Compound  Space group  Case  Functional  Result
MgBe$_3$GeN$_4$  P3m1  (11$\bar{2}$0) surface  DFT (r2SCAN)  valence band maximum below the vacuum level 4.92 eV
zeta-Nb$_2$O$_5$  -  -  DFT (r2SCAN)  net magnetization 0.00 μ_B/atom
NiScO3  R3  -  r2SCAN+U  formation energy per atom -2.39 eV/atom
BiCuSn$_3$Te$_5$  P3m1  -  r2SCANh  calculated minimum vertical gap between the valence and conduction bands 0.43 eV; crystal density 6.74 g/cm3; ΔE vs. competing phases 26 meV per atom
Al$_4$B$_6$O$_{15}$  R3  -  a learned potential, Reuss's bound at 300 K, on a structure that the potential relaxed and DFT didn't  MLIP-predicted bulk modulus (Reuss average) at 300 K 103.6 GPa
PbSb$_2$S$_4$  Pnma  -  Meep, on r2SCAN with the gap of HSE06  wire-grid polarizer extinction ratio at 365 nm 57.0 dB; WGP transmission T (λ = 365 nm) 58 %
Ba$_2$WO$_5$  Pnma  -  DFT (r2SCAN)  shear modulus G 48 GPa; Young's modulus 122 GPa
hexagonal perovskite BaNiO3  -  temperature: 600, bands: hse06, carriers: electrons, doping: 19  AMSET without the carriers' screening of phonons (r2SCAN's bands fitted to HSE06's, with spin-orbit coupling)  AMSET electron drift mobility at T = 600 K 1 cm2/V·s; electron drift mobility along the second-best axis at T = 600 K from AMSET 1 cm2/V·s; relative contribution of polar optical phonons to electron scattering in the pure crystal at 600 K 99 %; Fröhlich scattering rate for electrons in the pristine material at 600 K 857.6 per ps; AMSET carrier mobility at an n-type doping level of 10¹⁹ cm⁻³ and T = 600 K 1 cm2/V·s; electron conductivity σ$_n$ at 600 K (10¹⁹ electrons/cm³, AMSET) 1 S/cm
Lu$_2$Y  P6/mmm  -  DFT (r2SCAN)  volume per atom 30.6 Å3/atom
Ni$_5$O$_6$  C2/m  -  r2SCAN+U  largest atom-resolved magnetic moment 1.66 μ_B; magnetisation μ$_{0M}$ 0.44 T; absolute value of the spin polarization at E$_F$ 100 %
CsHgAlTe$_3$  C2/c  temperature: 300  Boltzmann equation in PET-MAD, on a structure that the potential relaxed and DFT didn't  relative coherence contribution to the lattice thermal conductivity at 300 K (BTE, machine-learned potential) 31.00 %; four-phonon scattering fraction for heat-carrying phonons at 300 K (BTE, MLIP) 17.0 %; MLIP-BTE mean free path Λ$_{50}$ at 50% thermal conductivity accumulation at 300 K 7.8 nm; κ$_{ph}$(300 K) along a from Boltzmann transport with a machine-learned force field 0.32 W/m-K; MLIP-based phonon thermal conductivity in the b direction at 300 K from Boltzmann transport theory 0.24 W/m-K; κ$_L$ along c at 300 K (MLIP-BTE) 0.35 W/m-K
Ca$_2$C  Fm$\bar{3}$m  -  hybrid DFT (HSE06)  formation energy per atom 0.38 eV/atom